Simulation summary

[PBEsol] orthorhombic InSbSeTe2 (No. 44), (001) plane strained biaxially by +1.2%: unit-cell edge length a = 4.312 Å, b-axis length = 6.127 Å, c-axis lattice parameter = 21.80 Å, calculated density = 6.581 g/cm^3, mean nearest-neighbour distance = 2.979 Å, d_min(In–first shell) = 2.956 Å
[PBE] cubic Y2FeAlO6 (yttrium iron aluminum oxide) (No. 225), pressure: 5 GPa: unit-cell edge length a = 7.390 Å, calculated density = 5.869 g/cm^3, mean nearest-neighbour distance = 1.994 Å, d_min(O–first shell) = 1.836 Å, distance from O to its farthest first-shell neighbor = 1.859 Å, volume strain ε_V = -2.309 %
[r²SCAN] tetragonal Cu-Al compound Cu15Al4 (No. 123), (001) plane strained biaxially by -3%: unit-cell edge length a = 3.514 Å, c-axis lattice parameter = 18.54 Å, calculated density = 7.698 g/cm^3, mean nearest-neighbour distance = 2.469 Å, d_min(Cu–first shell) = 2.425 Å, distance from Cu to its farthest first-shell neighbor = 2.601 Å
[PBEsol] orthorhombic In2Al2AsSb3 (No. 25), (100) plane strained biaxially by -0.8%: unit-cell edge length a = 4.430 Å, b-axis length = 4.390 Å, c-axis lattice parameter = 12.27 Å, calculated density = 5.038 g/cm^3, mean nearest-neighbour distance = 2.642 Å, d_min(In–first shell) = 2.657 Å
[PBEsol] IrRhPd2 (C2/m), -1% uniaxial strain along [001]: unit-cell edge length a = 9.004 Å, b-axis length = 2.725 Å, c-axis lattice parameter = 4.652 Å, calculated density = 15.02 g/cm^3, mean nearest-neighbour distance = 2.693 Å, d_min(Pd–first shell) = 2.690 Å
[PBE] tetragonal ordered Rb0.6Na0.4Br (No. 139), pressure: 6 GPa: unit-cell edge length a = 4.374 Å, c-axis lattice parameter = 30.52 Å, calculated density = 3.993 g/cm^3, mean nearest-neighbour distance = 2.973 Å, d_min(Na–first shell) = 2.812 Å, distance from Na to its farthest first-shell neighbor = 3.098 Å
[PBE] tetragonal TiSi2C3 (No. 119), (001) plane strained biaxially by +2%: unit-cell edge length a = 3.228 Å, c-axis lattice parameter = 13.45 Å, calculated density = 3.321 g/cm^3, mean nearest-neighbour distance = 1.942 Å, d_min(Ti–first shell) = 2.038 Å, distance from Ti to its farthest first-shell neighbor = 2.038 Å
[PBEsol] BiVSe4 (Cmcm): unit-cell edge length a = 9.106 Å, b-axis length = 7.689 Å, c-axis lattice parameter = 9.718 Å, calculated density = 5.621 g/cm^3, mean nearest-neighbour distance = 2.348 Å, smallest separation between any bismuth atom and another atom = 2.736 Å
[PBEsol] Co2Pd (P-3m1), -1% biaxial strain in the (0001) plane: unit-cell edge length a = 2.562 Å, c-axis lattice parameter = 6.245 Å, calculated density = 10.49 g/cm^3, mean nearest-neighbour distance = 2.449 Å, d_min(Pd–first shell) = 2.562 Å, distance from Pd to its farthest first-shell neighbor = 2.637 Å
[PBEsol] zinc-blende Sn0.5Si0.5: unit-cell edge length a = 5.996 Å, calculated density = 4.523 g/cm^3, mean nearest-neighbour distance = 2.596 Å, d_min(Sn–first shell) = 2.596 Å, distance from Sn to its farthest first-shell neighbor = 2.596 Å
[PBE] MgAgP (Pnma), +3% biaxial strain in the (001) plane: unit-cell edge length a = 7.052 Å, b-axis length = 4.114 Å, c-axis lattice parameter = 7.554 Å, calculated density = 4.944 g/cm^3, mean nearest-neighbour distance = 2.566 Å, d_min(P–first shell) = 2.542 Å
[PBEsol] ZnSiN2 (P3m1), +1.6% uniaxial strain along [1-100]: unit-cell edge length a = 3.076 Å, c-axis lattice parameter = 5.197 Å, calculated density = 4.787 g/cm^3, mean nearest-neighbour distance = 1.782 Å, d_min(Zn–first shell) = 1.938 Å, distance from Zn to its farthest first-shell neighbor = 2.085 Å
[r²SCAN] monoclinic ordered PtGe0.125Si0.875 (No. 6), (010) plane strained biaxially by -1.5%: unit-cell edge length a = 5.564 Å, b-axis length = 3.677 Å, c-axis lattice parameter = 11.80 Å, calculated density = 12.59 g/cm^3, mean nearest-neighbour distance = 2.414 Å, d_min(Pt–first shell) = 2.390 Å
[PBEsol] hexagonal Lu3Mn3Ga2Si (lutetium manganese gallium silicide) (No. 174), (0001) plane strained biaxially by -1%: unit-cell edge length a = 6.606 Å, c-axis lattice parameter = 4.066 Å, calculated density = 9.264 g/cm^3, mean nearest-neighbour distance = 2.645 Å, d_min(Lu–first shell) = 2.817 Å, distance from Lu to its farthest first-shell neighbor = 3.437 Å
[PBEsol] rhombohedral ScInO3 (scandium indium oxide) (No. 155), uniaxially strained by -0.8% along [11-20]: unit-cell edge length a = 5.410 Å, c-axis lattice parameter = 14.51 Å, calculated density = 5.662 g/cm^3, mean nearest-neighbour distance = 2.091 Å, d_min(O–first shell) = 2.063 Å, distance from O to its farthest first-shell neighbor = 2.277 Å
[PBE+D3(BJ)] PbF4 (I4/mmm): unit-cell edge length a = 4.334 Å, calculated density = 6.101 g/cm^3, mean nearest-neighbour distance = 2.056 Å, distance from F to its farthest first-shell neighbor = 2.167 Å; vs expt.: a = 4.247, c = 8.03 Å (SnF4 type), density = 6.7 g/cm³ (tetragonal, 298 K)